compound  system  method  remark  result
aqueous reaction of water with the SiGe model cluster SiH(SiH3)2-GeH3 that breaks the Si–Ge bond  in neat water with 3 additional explicit waters, direct route without adduct formation  r²SCAN-D4/SMD//B3LYP-D4  this method missed its lab check; ωB97M-V's barriers for Ge and SiGe are far above those from measured etch rates  free energy of activation ΔG_act (25 °C, max. rise from reactants or any prior minimum) 130.3 kJ/mol; base-10 logarithm of the per-bond Eyring rate (s⁻¹) in neat water at 25 °C -10.0
zinc-blende phase of GaN in which magnesium substitutes for 8.33% of the cations and oxygen for 8.33% of the anions  fully relaxed, single Ga44Mg4N44O4 SQS  r²SCAN+rVV10  not checked against measurements  unit-cell dimension a 4.501 Å
interstitial B at the (101)[010] symmetric tilt grain boundary in θ-CuAl2  4.34 solute atoms per nm²  r²SCAN  a lower structure of the clean boundary exists; the solute changed the boundary's structure  nearest-neighbor B-Cu distance (shortest) 2.16 Å; nearest-neighbor B-Al distance (shortest) 2.17 Å; Bader-analysis charge state of the boron solute (negative = electrons gained) -2.45 e; expansion normal to the boundary relative to the clean boundary 0.18 Å
organosilicate glass (SiCOH) with CH3/Si = 2/3 (Si27C18O45H54 model)  reaction Si-O + HBr → Si-Br + H-O of one molecule with one Si-O bond, for one 1.65 Å Si–O bond selected for low transition-state energy, attacked Si coordinated by 3 O and 1 C, leaving O by 2 Si, Si–O–Si angle 127°  transition-state theory on r²SCAN+rVV10  not checked against measurements; the glass is a bond-switching model; may be several orders of magnitude too high; rough, as the saddle's unstable mode wasn't resolved; no tunnelling or back reaction  common logarithm of the rate constant in s⁻¹ at T = 25 °C, given a molecule neighboring the bond -3.9; common logarithm of the rate per bond in s⁻¹ at sorption equilibrium with 1 bar of gas at 25 °C -9.4